Computed values

When ordered Hf0.25Zr0.75S2 in R-3m is calculated with r2SCAN+rVV10, the rms displacement at 298 K (Hf, c) is 0.138 Å, the rms displacement at 298 K (Hf, perpendicular to c) is 0.081 Å, the rms displacement at 298 K (Zr, c) is 0.153 Å, the rms displacement at 298 K (Zr, perpendicular to c) is 0.082 Å, the rms displacement at 298 K (S, c) is 0.115 Å and the rms displacement at 298 K (S, perpendicular to c) is 0.095 Å. We ran r2SCAN on the strontium gallium nitride Sr3GaN3 in P6_3/m and found that its rms displacement at 298 K (Sr, c) is 0.085 Å, its rms displacement at 298 K (Sr, perpendicular to c) is 0.086 Å, its rms displacement at 298 K (Ga, c) is 0.082 Å, its rms displacement at 298 K (Ga, perpendicular to c) is 0.075 Å, its rms displacement at 298 K (N, c) is 0.098 Å and its rms displacement at 298 K (N, perpendicular to c) is 0.086 Å. When Sb3O4F in P2_1/c is calculated with r2SCAN, the rms displacement at 298 K (F, a) is 0.149 Å, the rms displacement at 298 K (F, b) is 0.191 Å and the rms displacement at 298 K (F, c) is 0.154 Å. When the calcium scandium tantalum oxide Ca2ScTaO6 in P2_1/m is calculated with r2SCAN, the rms displacement at 298 K (Ta, a) is 0.056 Å, the rms displacement at 298 K (Ta, b) is 0.059 Å, the rms displacement at 298 K (Ta, c) is 0.052 Å, the rms displacement at 298 K (O, a) is 0.080 Å, the rms displacement at 298 K (O, b) is 0.083 Å and the rms displacement at 298 K (O, c) is 0.080 Å. We ran r2SCAN+rVV10 on Cs3Ac3ThSe8 in R-3m and found that its rms displacement at 298 K (Cs, c) is 0.125 Å, its rms displacement at 298 K (Cs, perpendicular to c) is 0.170 Å, its rms displacement at 298 K (Ac, c) is 0.130 Å, its rms displacement at 298 K (Ac, perpendicular to c) is 0.094 Å, its rms displacement at 298 K (Th, c) is 0.115 Å and its rms displacement at 298 K (Th, perpendicular to c) is 0.090 Å. We ran r2SCAN+rVV10 on the copper aluminum chloride CuAl2Cl8 in P2_1/c and found that its rms displacement at 298 K (Cl, a) is 0.190 Å, its rms displacement at 298 K (Cl, b) is 0.191 Å and its rms displacement at 298 K (Cl, c) is 0.177 Å. When Cu3O2F2 in P2_1/c is calculated with r2SCAN, the rms displacement at 298 K (Cu, a) is 0.089 Å, the rms displacement at 298 K (Cu, b) is 0.092 Å, the rms displacement at 298 K (Cu, c) is 0.084 Å, the rms displacement at 298 K (O, a) is 0.083 Å, the rms displacement at 298 K (O, b) is 0.087 Å and the rms displacement at 298 K (O, c) is 0.086 Å. When LaPS4 in I4_1/acd is calculated with r2SCAN+rVV10, the rms displacement at 298 K (La, c) is 0.093 Å, the rms displacement at 298 K (La, perpendicular to c) is 0.107 Å, the rms displacement at 298 K (P, c) is 0.093 Å, the rms displacement at 298 K (P, perpendicular to c) is 0.103 Å, the rms displacement at 298 K (S, c) is 0.114 Å and the rms displacement at 298 K (S, perpendicular to c) is 0.118 Å. We ran r2SCAN+rVV10 on the magnesium gallium selenide Mg2Ga2Se5 in P-3m1 and found that its rms displacement at 298 K (Mg, c) is 0.120 Å, its rms displacement at 298 K (Mg, perpendicular to c) is 0.117 Å, its rms displacement at 298 K (Ga, c) is 0.108 Å, its rms displacement at 298 K (Ga, perpendicular to c) is 0.104 Å, its rms displacement at 298 K (Se, c) is 0.103 Å and its rms displacement at 298 K (Se, perpendicular to c) is 0.104 Å. When Sr2Bi2O2Se3 in C2/m is calculated with r2SCAN, the rms displacement at 298 K (Sr, a) is 0.113 Å, the rms displacement at 298 K (Sr, b) is 0.101 Å, the rms displacement at 298 K (Sr, c) is 0.126 Å, the rms displacement at 298 K (Bi, a) is 0.118 Å, the rms displacement at 298 K (Bi, b) is 0.098 Å and the rms displacement at 298 K (Bi, c) is 0.113 Å. We ran r2SCAN+rVV10 on the calcium yttrium telluride CaY2Te4 in P2/m and found that its rms displacement at 298 K (Te, a) is 0.102 Å, its rms displacement at 298 K (Te, b) is 0.101 Å and its rms displacement at 298 K (Te, c) is 0.103 Å. When NaSnN in P63mc is calculated with r2SCAN+rVV10, the rms displacement at 298 K (Na, c) is 0.109 Å, the rms displacement at 298 K (Na, perpendicular to c) is 0.116 Å, the rms displacement at 298 K (Sn, c) is 0.087 Å, the rms displacement at 298 K (Sn, perpendicular to c) is 0.074 Å, the rms displacement at 298 K (N, c) is 0.100 Å and the rms displacement at 298 K (N, perpendicular to c) is 0.080 Å. When the Ni-Bi compound NiBi2 in C2/m is calculated with r2SCAN+rVV10, the rms displacement at 298 K (Ni, a) is 0.117 Å, the rms displacement at 298 K (Ni, b) is 0.091 Å, the rms displacement at 298 K (Ni, c) is 0.112 Å, the rms displacement at 298 K (Bi, a) is 0.105 Å, the rms displacement at 298 K (Bi, b) is 0.104 Å and the rms displacement at 298 K (Bi, c) is 0.108 Å. When K3Tb(PO4)2 in P2_1/m is calculated with r2SCAN, the rms displacement at 298 K (K, a) is 0.110 Å, the rms displacement at 298 K (K, b) is 0.123 Å, the rms displacement at 298 K (K, c) is 0.107 Å, the rms displacement at 298 K (Tb, a) is 0.078 Å, the rms displacement at 298 K (Tb, b) is 0.080 Å and the rms displacement at 298 K (Tb, c) is 0.074 Å. When ZnInPS in R3m is calculated with r2SCAN, the rms displacement at 298 K (Zn, c) is 0.103 Å, the rms displacement at 298 K (Zn, perpendicular to c) is 0.119 Å, the rms displacement at 298 K (In, c) is 0.105 Å, the rms displacement at 298 K (In, perpendicular to c) is 0.100 Å, the rms displacement at 298 K (P, c) is 0.095 Å and the rms displacement at 298 K (P, perpendicular to c) is 0.096 Å. We ran r2SCAN+rVV10 on Rb3Se2S in P-62m and found that its rms displacement at 298 K (Rb, c) is 0.173 Å, its rms displacement at 298 K (Rb, perpendicular to c) is 0.156 Å, its rms displacement at 298 K (Se, c) is 0.149 Å, its rms displacement at 298 K (Se, perpendicular to c) is 0.165 Å, its rms displacement at 298 K (S, c) is 0.151 Å and its rms displacement at 298 K (S, perpendicular to c) is 0.163 Å. When tavorite LiFe(SO4)F is calculated with r2SCAN+U, the rms displacement at 298 K (Li, a) is 0.114 Å, the rms displacement at 298 K (Li, b) is 0.134 Å, the rms displacement at 298 K (Li, c) is 0.166 Å, the rms displacement at 298 K (Fe, a) is 0.096 Å, the rms displacement at 298 K (Fe, b) is 0.099 Å and the rms displacement at 298 K (Fe, c) is 0.095 Å. We ran r2SCAN on TbCu(SO4)(OH)3 in Pnma and found that its rms displacement at 298 K (Tb, a) is 0.080 Å, its rms displacement at 298 K (Tb, b) is 0.070 Å, its rms displacement at 298 K (Tb, c) is 0.071 Å, its rms displacement at 298 K (Cu, a) is 0.118 Å, its rms displacement at 298 K (Cu, b) is 0.094 Å and its rms displacement at 298 K (Cu, c) is 0.074 Å. We ran r2SCAN+U on the zinc iron chromium oxide Zn2FeCr3O8 in R-3m and found that its rms displacement at 298 K (O, c) is 0.067 Å and its rms displacement at 298 K (O, perpendicular to c) is 0.067 Å. We ran r2SCAN on the Ca-Cu-In compound CaCuIn2 in Cmcm and found that its rms displacement at 298 K (In, a) is 0.101 Å, its rms displacement at 298 K (In, b) is 0.107 Å and its rms displacement at 298 K (In, c) is 0.088 Å. We ran r2SCAN on Sm2OS2 in P2_1/c and found that its rms displacement at 298 K (S, a) is 0.087 Å, its rms displacement at 298 K (S, b) is 0.086 Å and its rms displacement at 298 K (S, c) is 0.087 Å. When Sr2LaCu2GaO7 in Ima2 is calculated with r2SCAN, the rms displacement at 298 K (Cu, a) is 0.089 Å, the rms displacement at 298 K (Cu, b) is 0.062 Å, the rms displacement at 298 K (Cu, c) is 0.061 Å, the rms displacement at 298 K (Ga, a) is 0.065 Å, the rms displacement at 298 K (Ga, b) is 0.078 Å and the rms displacement at 298 K (Ga, c) is 0.076 Å. We ran r2SCAN on the yttrium manganese germanide YMnGe in Pnma and found that its rms displacement at 298 K (Y, a) is 0.075 Å, its rms displacement at 298 K (Y, b) is 0.077 Å, its rms displacement at 298 K (Y, c) is 0.076 Å, its rms displacement at 298 K (Mn, a) is 0.087 Å, its rms displacement at 298 K (Mn, b) is 0.086 Å and its rms displacement at 298 K (Mn, c) is 0.086 Å. When CrB-type SrGe in Cmcm is calculated with r2SCAN, the rms displacement at 298 K (Sr, a) is 0.098 Å, the rms displacement at 298 K (Sr, b) is 0.100 Å, the rms displacement at 298 K (Sr, c) is 0.096 Å, the rms displacement at 298 K (Ge, a) is 0.101 Å, the rms displacement at 298 K (Ge, b) is 0.099 Å and the rms displacement at 298 K (Ge, c) is 0.093 Å.